Calculated properties

rev-vdW-DF2 run on N2* on CN-precovered Mo(110), 5.3 CN nm⁻², slab cell with a surface area of 1.12 nm² finished: minimum adsorbate–surface N–Mo distance = 2.04 angstrom, N–N bond distance in the adsorbate = 1.28 angstrom